Calculations on ZrSc (space group No. 59) with DFT-r2SCAN yield a net spin moment of 0.00 μB per atom.
Calculations on antiperovskite InLa3N with DFT-r2SCAN yield a net spin moment of 0.00 μB per atom.